DFT results

We ran HSEsol on Ga2Sc6O [Fm-3m] (at the lattice parameters of Sc6Al2O) and found that its density of states within about 0.2 eV of the Fermi energy is 0.828 states/eV per atom.

We ran DFT-r2SCAN on Mo5Ta3 [Fmmm] (at the lattice parameters of W3Mo5) and found that its density of states within about 0.2 eV of the Fermi energy is 0.462 states/eV per atom.

We ran HISS on CdRbCs2F6 [C2/m] and found that its density of states within about 0.2 eV of the Fermi energy is 0.533 states/eV per atom.

We ran DFT-HSE06 on Pt3Rh [Pm-3m] and found that its density of states within about 0.2 eV of the Fermi energy is 1.308 states/eV per atom and its average vF is 3.881 10⁵ m/s.

When Y3B2 [R-3m] is calculated with r²SCAN+rVV10, the density of states within about 0.2 eV of the Fermi energy is 0.985 states/eV per atom.

When ordered W0.8Mo0.2N [P-6m2] is calculated with WC, the density of states within about 0.2 eV of the Fermi energy is 0.547 states/eV per atom.

When Mn2SrSb2 [P-3m1] (biaxially strained by +2% in the (0001) plane) is calculated with r²SCAN+SOC (remark: not the ground state), the density of states within about 0.2 eV of the Fermi energy is 0.516 states/eV per atom, the maximum spin magnetic moment on a single atom is 4.135 μ_B and the maximum absolute site-resolved orbital moment m_orb is 0.019 μ_B.

When BiNbHf2 [P4/mmm] (at the lattice parameters of Hf2NbSb) is calculated with SCAN+rVV10, the density of states within about 0.2 eV of the Fermi energy is 0.592 states/eV per atom and the average vF is 4.693 10⁵ m/s.

We ran BLYP on Ag3AsSe4 [P-43m] (-2.4% biaxial strain in (111), no Poisson relaxation) (remark: doubtful) and found that its density of states within about 0.2 eV of the Fermi energy is 0.657 states/eV per atom.

We ran v2-sregTM on Ga3PdIr2 [P4/mmm] (shear strain of +3% between the [100] and [001] directions) and found that its density of states within about 0.2 eV of the Fermi energy is 0.236 states/eV per atom.

When CuIr [R-3m] is calculated with WC, the density of states within about 0.2 eV of the Fermi energy is 1.166 states/eV per atom, the average vF is 3.751 10⁵ m/s, the orientationally averaged unscreened plasma frequency is 7.029 eV, the basal-plane Drude plasma energy ħω_p is 7.604 eV, the bare c-axis plasma frequency ωp,c is 5.708 eV and the direction-averaged ρλ is 5.311 10⁻¹⁶ Ω m².

We ran WC on SnInSb [P3m1] (+0.75% strain applied along the [0001] axis) and found that its density of states within about 0.2 eV of the Fermi energy is 0.402 states/eV per atom and its average vF is 8.573 10⁵ m/s.

We ran DFT-r2SCAN on ordered Si1.5Ge0.5C [I-4m2] (biaxially strained by +3% in the (100) plane) and found that its density of states within about 0.2 eV of the Fermi energy is 0.131 states/eV per atom, its orientationally averaged unscreened plasma frequency is 4.197 eV, its direction-averaged ρλ is 26.62 10⁻¹⁶ Ω m² and its mean in-plane stress σ∥ (positive = tensile) is 6.490 GPa.

When MoTi2Cd [P4/mmm] (at the lattice parameters of MgTi2Mo) is calculated with DFT-HSE06, the density of states within about 0.2 eV of the Fermi energy is 0.651 states/eV per atom and the average vF is 3.341 10⁵ m/s.

We ran DFT-r2SCAN on Ag2CaP [Cm] and found that its density of states within about 0.2 eV of the Fermi energy is 0.398 states/eV per atom, its average vF is 4.543 10⁵ m/s, its orientationally averaged unscreened plasma frequency is 3.441 eV and its direction-averaged ρλ is 22.07 10⁻¹⁶ Ω m².

When Ti2ZrYP2 [I4mm] is calculated with DFT-HSE06, the density of states within about 0.2 eV of the Fermi energy is 0.505 states/eV per atom.

We ran rMS-RPBEl on Si5CGe4 [I-4m2] (at 6 GPa) and found that its density of states within about 0.2 eV of the Fermi energy is 0.041 states/eV per atom.

When PtNb2S4Se2 [P3m1] is calculated with SCAN, the density of states within about 0.2 eV of the Fermi energy is 0.474 states/eV per atom.

We ran DFT-PBEsol on Ba3La [Cmmm] and found that its density of states within about 0.2 eV of the Fermi energy is 1.465 states/eV per atom, its arithmetic mean of the Voigt and Reuss shear moduli is 7.63 GPa, its Young's modulus E in the Hill approximation is 19.05 GPa, its Hill-averaged Poisson ratio is 0.248, its polycrystalline longitudinal sound velocity is 2.221 km/s and its transverse acoustic velocity vT in polycrystalline form is 1.286 km/s.

When AlGaMn [P42/mmc] is calculated with AM05, the density of states within about 0.2 eV of the Fermi energy is 0.495 states/eV per atom, the spin polarisation of the electronic states near the Fermi level is 1.65 % and the maximum spin magnetic moment on a single atom is 1.399 μ_B.

We ran DFT-r2SCAN on β-Nb2N [P-31m] and found that its density of states within about 0.2 eV of the Fermi energy is 0.373 states/eV per atom.

We ran DFT-PBEsol on AuAg2 [I4/mmm] (biaxially strained by +3% in the (001) plane) and found that its density of states within about 0.2 eV of the Fermi energy is 0.268 states/eV per atom, its average vF is 12.04 10⁵ m/s and its mean in-plane stress σ∥ (positive = tensile) is 1.780 GPa.

When Hf4AlN4 [I4/m] is calculated with DFT-HSE06, the density of states within about 0.2 eV of the Fermi energy is 0.358 states/eV per atom.

When Ti2VMo2 [R-3m] is calculated with optB88-vdW, the density of states within about 0.2 eV of the Fermi energy is 1.323 states/eV per atom.

We ran LAK on AlIn4N4Sb [R3m] (remark: doubtful) and found that its density of states within about 0.2 eV of the Fermi energy is 0.158 states/eV per atom.

We ran LAK on RhZr2Mg [P4mm] (at 6 GPa) and found that its density of states within about 0.2 eV of the Fermi energy is 0.451 states/eV per atom and its average vF is 4.222 10⁵ m/s.

We ran PBEsol+SOC on Ga2AlZr [P4/mmm] (at the lattice parameters of ZrZnGa2) and found that its density of states within about 0.2 eV of the Fermi energy is 0.443 states/eV per atom and its average vF is 7.137 10⁵ m/s.

When CuFeS [P4/nmm] is calculated with DFT-HSE06, the density of states within about 0.2 eV of the Fermi energy is 0.273 states/eV per atom, the arithmetic mean of the Voigt and Reuss shear moduli is 29.54 GPa, the Young's modulus E in the Hill approximation is 74.03 GPa, the elastic constant C11 is 247.2 GPa, the elastic constant C12 is 39.04 GPa and the elastic constant C13 is 13.03 GPa.

When CdLaCuGa2 [I-4m2] is calculated with DFT-PBEsol, the density of states within about 0.2 eV of the Fermi energy is 0.394 states/eV per atom, the arithmetic mean of the Voigt and Reuss shear moduli is 44.02 GPa, the Young's modulus E in the Hill approximation is 112.4 GPa, the elastic constant C11 is 140.2 GPa, the elastic constant C12 is 44.28 GPa and the elastic constant C13 is 65.03 GPa.

When MoGeSi [P4/mmm] is calculated with optB88-vdW, the density of states within about 0.2 eV of the Fermi energy is 0.138 states/eV per atom.

We ran DFT-HSE06 on InLa2 [Cmcm] and found that its density of states within about 0.2 eV of the Fermi energy is 0.786 states/eV per atom.

We ran r²SCAN+SOC on W5V3 [Im-3m] (at the lattice parameters of Nb3W5) and found that its density of states within about 0.2 eV of the Fermi energy is 0.682 states/eV per atom.